First-principles data

chalcopyrite zinc germanium diarsenide | r2SCAN+rVV10 | B_0: 73 GPa
Sr2MgSbO6 (Fm-3m, no. 225) | DFT (r2SCAN) | B_0: 132 GPa
ZnMo2O4 (Imma, no. 74) | r2SCAN+U | B_0: 166 GPa
Al4Rh2O9 (P-3c1, no. 165) | DFT (r2SCAN) | B_0: 252 GPa